Computed values

HSE06 on r2SCAN geometries gives an O atom (bonded to 2 In and 1 Ga; 3.72 Å from the defect) at interstitial H (charge -1; as H on metal; nearest metals In at 1.8 Å, In at 1.9 Å, Zn at 2.6 Å, Ga at 2.8 Å and In at 3.4 Å) in low-density amorphous structure of InGaZnO₄ at 5.24 grams per cubic centimetre (remark: such values missed their lab check; a learned potential made the glass; usually not the lowest form at this charge; includes a lasting rearrangement of the glass) a quadrupole coupling C_Q of ¹⁷O of 5.66 MHz.